{"compound": "amorphous Hf0.75Ta0.2La0.05O2.075", "method": "r2SCAN+rVV10", "remark": "a learned potential made the glass; this method failed its lab check; its conductivities tend to be low", "Allen-Feldman thermal conductivity at 300 K [W/(m K)]": 0.810, "thermal diffusivity at 300 K [mm²/s]": 0.326}
{"compound": "amorphous Zr0.55Ta0.31Nb0.07Ti0.07O2.19", "method": "r2SCAN+rVV10", "remark": "a learned potential made the glass; this method failed its lab check; its conductivities tend to be low", "Allen-Feldman thermal conductivity at 300 K [W/(m K)]": 0.892, "thermal diffusivity at 300 K [mm²/s]": 0.369}
{"compound": "amorphous Al0.78Y0.22O1.5", "method": "r2SCAN+rVV10", "remark": "a learned potential made the glass; this method failed its lab check; its conductivities tend to be low", "Allen-Feldman thermal conductivity at 300 K [W/(m K)]": 1.16, "thermal diffusivity at 300 K [mm²/s]": 0.492}
{"compound": "amorphous Sn0.47Zn0.3Zr0.23O1.7", "method": "r2SCAN+rVV10", "remark": "a learned potential made the glass; this method failed its lab check; its conductivities tend to be low", "Allen-Feldman thermal conductivity at 300 K [W/(m K)]": 0.885, "thermal diffusivity at 300 K [mm²/s]": 0.346}
{"compound": "amorphous B-H (22 at.% H, balance B, 1.967 g/cc)", "method": "r2SCAN+rVV10", "remark": "a learned potential made the glass; the alloy has partly unmixed; this method failed its lab check; its conductivities tend to be low", "Allen-Feldman thermal conductivity at 300 K [W/(m K)]": 1.03, "thermal diffusivity at 300 K [mm²/s]": 0.427}
{"compound": "amorphous Sn0.51Ga0.27Si0.12Zn0.1O1.765", "method": "r2SCAN+rVV10", "remark": "a learned potential made the glass; this method failed its lab check; its conductivities tend to be low", "Allen-Feldman thermal conductivity at 300 K [W/(m K)]": 0.776, "thermal diffusivity at 300 K [mm²/s]": 0.318}
{"compound": "amorphous Al0.95Ta0.05O1.55", "method": "r2SCAN+rVV10", "remark": "a learned potential made the glass; this method failed its lab check; its conductivities tend to be low", "Allen-Feldman thermal conductivity at 300 K [W/(m K)]": 1.40, "thermal diffusivity at 300 K [mm²/s]": 0.572}
{"compound": "amorphous AlScOxNy (Al:Sc = 80:20, O:N = 65:35)", "method": "r2SCAN+rVV10", "remark": "a learned potential made the glass; this method failed its lab check; its conductivities tend to be low", "Allen-Feldman thermal conductivity at 300 K [W/(m K)]": 1.43, "thermal diffusivity at 300 K [mm²/s]": 0.593}